With HSE, we obtain for a Cuᵢ-Sr_Hf pair in monoclinic hafnia (charge 0, spin 1/2, about C1 symmetry, nucleus: Hf with 7 O at 2.04 to 2.29 Å, 3.77 Å from the atom with the most spin) a N↑ − N↓ in the atom's Voronoi cell of 0.003 electrons and a d-orbital spin population in the atom's PAW sphere of 0.003 electrons. With PBEsol on HSE06 geometries, we obtain for Si-site vanadium adjacent to C-site F in 4H-silicon carbide (4H polytype, charge +3, spin 1/2, on the quasi-cubic site of C and the quasi-cubic site of Si, about C1 symmetry, nucleus: Si with 4 C at 1.86 to 1.90 Å, 3.23 Å from the atom with the most spin) a N↑ − N↓ in the atom's Voronoi cell of 0.008 electrons.